Simulation summary

crystal  system  theory  remark  stable charge across the gap of amorphous InGaZnO4 [e]
V_O–2H complex near the interface of a-Al$_2$O$_3$ on a-InGaZnO$_4$  in the amorphous Al$_2$O$_3$, 0.6 Å away from interface 1  DFT (r2SCAN)  one site in one model; shallow levels aren't counted; the passivant doesn't stay bonded at the defect  4
interstitial H near the interface of amorphous SiO2 on amorphous InGaZnO4  0.6 Å into the amorphous SiO2 from interface 2, bonded to 1 O at charge +1, bonded to 1 Si at charge -1  hybrid DFT (HSE06)  one site in one model; shallow levels aren't counted  1
H_i point defect near the interface of a-HfO$_2$ on a-InGaZnO$_4$  3.3 Å deep in the amorphous HfO$_2$ measured from interface #2, number of bonds: 1 to O for charge +1 e, 1 to Hf and 1 to In for charge -1 e  HISS  one site in one model; shallow levels aren't counted  1